Computed values

r2SCAN meta-GGA gives an O atom (bonded to 1 In and 2 Ga; 2.82 Å from the defect) at an O vacancy holding one H (charge +1; as H on metal; the missing O was bonded to 1 In and 3 Ga; nearest metals Ga at 2.1 Å, Ga at 2.1 Å, In at 2.2 Å, Ga at 2.4 Å and Ga at 3.2 Å) in amorphous In-Ga oxide (In:Ga = 1:2) (remark: such values missed their lab check; a learned potential made the glass) a nuclear quadrupole coupling constant C_Q of ¹⁷O of 4.98 MHz and an electric field gradient asymmetry parameter of 0.13. DFT (PBEsol) gives vacancies created by randomly removing Si atoms in palladium silicide [P-62m, No. 189] (10% of Si sites, equivalent to 3.2 per 100 total lattice sites) (remark: many defects may have changed form on relaxing) a typical nearest-neighbour Si–Si separation of 3.48 Å, a typical distance d(Si–Pd) to the closest Pd atom of 2.39 Å and a typical nearest-neighbour Pd–Pd separation of 2.77 Å. optB88-vdW//rev-vdW-DF2 predicts that the reaction Ti(N(CH3)2)2Cp(NH)* → Ti(N(CH3)2)2CpN* + H* on N/Ti-terminated TiN(100) (remark: the same calculation in rev-vdW-DF2 missed its lab check) has an ETS − EIS, with the adsorbed reactant as initial state of 1.59 eV. HSE06 hybrid DFT gives near-interfacial V_O in an amorphous Al2O3/InGaZn4O7 bilayer, both layers amorphous (a-InGaZn4O7 side, 5.0 Å from interface 2, local coordination 1 Ga + 3 In + 1 Zn) (remark: one site in one model) a total spin moment in charge state +1 of 1 μB, a shortest Ga-In distance across the vacancy in charge state +1 of 3.01 Å and a Hirshfeld spin population of the most spin-polarized atom, In, charge state +1 of 0.30 μB. ωB97M-V//r2SCAN+rVV10 gives the reaction [C2H3O2]* + Hf(MeCp)2Me2 → Me* + [C2H3O2]Hf(MeCp)2Me (Hf(MeCp)2Me2 = dimethylbis(methylcyclopentadienyl)hafnium) at a full inhibitor layer of acetic acid (bound by AcOH + NH2* → C2H3O2* + NH3; 4.3 per nm²), less one molecule per cell, on amorphous Si3N4 with surface densities of 4.3 NH2 and 4.3 NH per nm² (1.16 nm² periodic slab model) (remark: not checked against measurements; from a constrained structure, not a true saddle; its edge-sharing tetrahedra may be unusually reactive; one patch of a glass that a learned potential made; the slab has a lower form) a transition-state level, with the zero of energy at the separated reactants of 0.61 eV. PBE0-D3(BJ) predicts that the gas-phase reaction Ir(acac)(CO)2 + H2 → IrH(CO)2 + Hacac (acac: acetylacetonato) (remark: not checked against measurements) has a 298 K reaction enthalpy of 175.6 kJ mol⁻¹ and a ΔrS(298 K, 1 bar) of 96 J/(mol K). DFT-LDA gives a 4-layer stack of InSe in AbbA BccB CaaC AccA stacking (site order: bottom to top, uppercase = anion) (remark: not checked against measurements; the LDA lacks long-range dispersion) an interlayer binding energy Eb per interface of 10.08 meV/Å². HSE06 ΔSCF on r2SCAN+rVV10 geometries gives a C atom (in C5H15N2Si; bonded to 3 H and Si) of the adsorbed product of the step O-H* + SiMe2(NMe2)2 → O-SiMe(NMe2)2* + CH4 on non-crystalline SiO2 carrying 4.1 OH per nm² of surface (coverage 0.69 × 10¹⁴ cm⁻²) (remark: not checked against measurements; one small patch, and a learned potential made the glass; the surface is metastable, as it has a lower form; the product may have lower forms) a change in C 1s binding energy from that of C bonded to one Si and 3 H in bis(dimethylamino)dimethylsilane vapour of 0.46 eV. RPBE//rev-vdW-DF2 gives the reaction Ni(tmeda)(CH3)Cl* + H* → Ni(tmeda)Cl* + CH4* on Al/Ni-terminated NiAl(110) (tmeda: tetramethylethylenediamine) (remark: this method puts whole depositions too far uphill; a bond is so stretched that an adsorbate may be little more than its pieces) a reaction energy for separately adsorbed reactants and products of -1.38 eV. ωB97M-V//ωB97X-D3(BJ) gives the gas-phase dissociation ZrCl(NMe2)2⁺ → Zr(NMe2)2⁺ + Cl (remark: not checked against measurements) a ΔE_diss(0 K) of 5.00 eV. r2SCAN meta-GGA gives an O atom (bonded to 2 In and 1 Ga; 2.64 Å from the defect) at interstitial H (charge -1; as H on metal; nearest metals Zn at 1.8 Å, In at 1.9 Å, In at 2.8 Å, Ga at 2.8 Å and In at 3.1 Å) in amorphous InGaZnO4 of low density (5.24 g/cm³) (remark: such values missed their lab check; a learned potential made the glass; usually not the lowest form at this charge) a nuclear quadrupole coupling constant C_Q of ¹⁷O of 5.59 MHz and an electric field gradient asymmetry parameter of 0.74. ωB97M-V//r2SCAN+rVV10 gives the reaction OH* + AcOH → OAc* + H2O (AcOH = acetic acid) on non-crystalline HfO2 with 6.7 surface OH groups per square nanometer (1.19 nm² periodic slab model) (remark: r2SCAN+rVV10 missed its lab check on barriers; one patch of a glass that a learned potential made) an ETS − EIS, with the adsorbed state as initial state (IS) of 0.27 eV and a transition-state level, with the zero of energy at the separated reactants of -1.04 eV. r2SCAN + T-matrix and Boltzmann transport predicts that titanium at the gallium position in gallium nitride (defect charge +1, concentration 1e20 cm⁻³, carrier-phonon scattering not included) (remark: this method missed its lab check on dopants that give free carriers; the defect's scattering is probably a little low) has a κL (⊥ c, 300 K) of 181 W/m·K and a c-axis lattice thermal conductivity κL at 300 K of 177 W/m·K. r2SCAN+rVV10 predicts that antipolar orthorhombic (Pbca) Hf0.5Zr0.5O2 with Gd on 12.5% of the cation sites, Ti on 6.25% of the cation sites and compensating vacancies on 3.12% of the O sites (stress-free, one quasi-random Hf13Zr13Gd4Ti2O62 cell) has an effective coordination number of Ti of 5.2, a mean bond length at Ti sites of 1.938 Å, an effective coordination number of O of 3.3 and a mean bond length at O sites of 2.127 Å. transition-state theory with Eckart tunneling on ωB97M-V//ωB97X-D3(BJ) gives the gas-phase reaction Si(CH3)2(N(CH3)2)2 + SiH(NH2)3 → SiH(CH3)2(N(CH3)2) + Si(NH2)3(N(CH3)2) (second reactant: a molecular model of a hydride on nitride; surface modeled: silicon nitride) (remark: not checked against measurements) a base-10 logarithm of the high-pressure-limit probability of reaction per collision at 100 °C of -20.6, a base-10 logarithm of the high-pressure-limit probability of reaction per collision at 200 °C of -17.9, a base-10 logarithm of the high-pressure-limit probability of reaction per collision at 300 °C of -16.1 and a base-10 logarithm of the high-pressure-limit probability of reaction per collision at 400 °C of -14.8. B2GP-PLYP-D3(BJ)//ωB97X-D3(BJ) predicts that the unimolecular decomposition of RuClBr2(g) to RuClBr(g) and Br(g) (remark: not checked against measurements) has a BDE at 0 K of 2.05 eV. DD-r2SCAN gives zinc at the lanthanum position in hexagonal lanthana (total magnetic moment 0 μB for q = -1 and 1 μB for q = -2) (remark: one charge is never the lowest (negative U); from an extrapolated curve; such values missed their lab check) a lattice relaxation energy in charge state -2, starting from the relaxed structure of charge state -1 of 1.19 eV. r2SCAN+rVV10//rev-vdW-DF2 predicts that the CN adlayer on the Si-terminated NiSi2(111) surface (periodic surface cell of 1.15 square nanometres) (remark: not checked against measurements; the surface itself rearranges; lies above a mixture of thinner and denser layers in rev-vdW-DF2; may be far too high, as forms that rebuild the surface were set aside) has a mean formation energy per adsorbate at 11.3 per nm², referenced to CH4(g), NH3(g) and H2(g) of 3.29 eV and a mean formation energy per adsorbate at 14.8 per nm², referenced to CH4(g), NH3(g) and H2(g) of 3.37 eV. harmonic transition-state theory on RPBE//rev-vdW-DF2 predicts that CO2(ads) → CO(ads) + O(ads) on Rh(211) at an O precoverage of 15.0 nm⁻² (periodic surface cell of 1.07 square nanometres) (remark: the surface itself rearranges; the barrier may be too high, as the path starts above the reactants' lowest state; the layer rearranges into a higher form than its reference, and a lower one may exist; the search may have missed a lower arrangement of the layer) has a log10 of the forward rate coefficient in s⁻¹ at 200 °C of -23.2, a log10 of the forward rate coefficient in s⁻¹ at 300 °C of -17.3 and a log10 of the forward rate coefficient in s⁻¹ at 400 °C of -13.2. r2SCAN-D4//ωB97X-D3(BJ) gives the gas-phase ion-pair formation e⁻ + Ta(NtBu)(NEtMe)3 → Ta(NEtMe)3⁺ + NtBu⁻ + e⁻ (remark: not checked against measurements) a thermochemical threshold at 0 K of 10.44 eV. RPBE on rescaled rev-vdW-DF2 geometries predicts that the NiSi(111) slab with one Sn atom substituted at the Ni site 1.7 Å below its Ni/Si-terminated surface (off-site relaxation of Sn, indices for a cell with b < a < c) (remark: the same calculation in rev-vdW-DF2 missed its lab check on pure metals; metastable, as the impurity lies over 1 eV lower away from the site; reference state: metastable, as a structure with a displaced host atom lies over 1 eV lower) has a segregation energy E_seg with respect to the same type of site at a depth of 4.0 Å (negative if this site is favoured) of -1.02 eV. r2SCAN-D4//ωB97X-D3(BJ) predicts that the gas-phase dissociative ionization e⁻ + Si(OEt) → Si + OEt⁺ (rearranged) + 2 e⁻ (remark: not checked against measurements) has a thermochemical threshold at 0 K of 10.80 eV. HSE06-D3(BJ)//r2SCAN+rVV10 with a ωB97M-V cluster correction gives the reaction SiHCl(g) → SiHCl* (addition to dangling bonds; the Si atom bridges the two sites) at the two atoms of one dimer (bare Si and bare Si) on hydrogen-passivated (2×1) reconstruction of the silicon (001) surface, outside the reaction site (2.36 nm² simulation cell) (remark: not checked against measurements) a reaction energy ΔE, separated reactants → product of -3.02 eV. ωB97X-D3(BJ) predicts that the gas-phase addition Ta((CH3)3CN)(N(CH3)2)3 + BH3 → TaH(BH2NC(CH3)3)(N(CH3)2)3 has a reaction entropy ΔSr (298 K, 1 bar) of -174.8 J/(mol K) and a ΣZPE(products) − ΣZPE(reactants) of 18.3 kJ mol⁻¹. r2SCAN meta-GGA predicts that an In atom (bonded to 5 O; 3.19 Å from the defect) at interstitial H (charge -1; as H on metal; nearest metals In at 1.8 Å, In at 2.0 Å, In at 2.4 Å, In at 3.2 Å and In at 3.6 Å) in amorphous In-Ga-Zn-O (In:Ga:Zn = 4:1:1) (remark: such values missed their lab check, which had only other elements; a learned potential made the glass; the structure isn't a minimum in HSE06; usually not the lowest form at this charge; includes a lasting rearrangement of the glass) has a ¹¹⁵In nuclear quadrupole coupling constant (C_Q) of 234 MHz and an electric field gradient asymmetry parameter of 0.20. r2SCAN+rVV10 predicts that a free-standing α-Al2O3(01-12) slab (corundum, R-3c) with 8 cation layers (Miller indices referred to a 4.8 × 4.8 × 13.0 Å cell, 1 H2O adsorbed per 24 Å² surface cell on each side) (remark: not checked against measurements) has a ⟨dM–OH⟩ for surface μ_3-OH of 1.96 Å and a mean QTAIM charge of surface OH with 3 nearest-neighbour cations of -0.89 e. HSE06 hybrid DFT gives nitrogen at the oxygen position in zinc oxide (charge 0, spin 1/2, about Cs symmetry, nucleus: Zn with 3 O at 1.95 to 1.99 Å and 1 N at 1.98 Å, 1.98 Å from the atom with the most spin, mean of 2 alike) (remark: its structure isn't quite that of the measured centre; the isotropic part lacks core polarization) a ⁶⁷Zn Fermi contact parameter a of -4.17 MHz and an axial hyperfine parameter b(⁶⁷Zn) (where A∥ = a + 2b) of 5.32 MHz. LAK on r2SCAN geometries gives an O atom (bonded to 2 Ga and 1 Zn; 3.50 Å from the defect) at an O vacancy (charge 0; the missing O was bonded to 2 Ga and 1 Zn; nearest metals Ga at 1.6 Å, Ga at 1.8 Å, Zn at 2.5 Å, Ga at 3.0 Å and Ga at 3.3 Å) in amorphous Ga-Zn oxide (Ga:Zn = 5:1) (remark: such values missed their lab check; a learned potential made the glass) a nuclear quadrupole coupling constant C_Q of ¹⁷O of 4.82 MHz. DFT (PBEsol) gives polar orthorhombic (Pca21) HfO2 with Ba on 3.12% of the cation sites and compensating vacancies on 1.56% of the O sites ((111) film at -1% biaxial strain, one quasi-random Hf31BaO63 cell, uniform polarization reversal through the tetragonal structure) (remark: not checked against measurements) a ferroelectric switching barrier of 77.7 meV per formula unit, an energy difference between the reversed and initial states at fixed dopant positions of 56.6 meV per formula unit and a half of the polarisation reversal 2P_s along the c-axis of 51.3 μC/cm². CCSD(T)//PBE0-D3(BJ) predicts that the gas-phase reaction ReCl(CO)5 → ReCl(CO)4 + CO (remark: not checked against measurements) has a bond dissociation enthalpy (BDE) at 298 K of 119.3 kJ mol⁻¹. HSE06 (partly with r2SCAN force constants) + T-matrix and Boltzmann transport gives interstitial arsenic in 3C-silicon carbide [F-43m, No. 216] (q = +1, S = 2/2, without phonon–carrier scattering, n_def = 1×10²⁰ cm⁻³) (remark: the same calculation in r2SCAN missed its lab check on dopants that give free carriers; the defect's scattering is probably a little low; leaves out scattering by the defect's spin or reorientation; may not be converged in the phonon mesh; rough, as a distortion around the defect is nearly unstable) a thermal conductivity (lattice part, 200 K) of 190 W/m·K, a thermal conductivity (lattice part, 400 K) of 126 W/m·K and a thermal conductivity (lattice part, 600 K) of 96.6 W/m·K. RPBE//r2SCAN+rVV10 gives the reaction Ru(chd)(CO)3 → Ru(chd)(CO)2* + CO* (Ru(chd)(CO)3 = tricarbonyl(1,3-cyclohexadiene)ruthenium) on bare Ru(0001) surface (1.01 nm² periodic slab model) (remark: not checked against measurements) a ΔE, separated reactants → adsorbed products, annealed surface of -1.74 eV.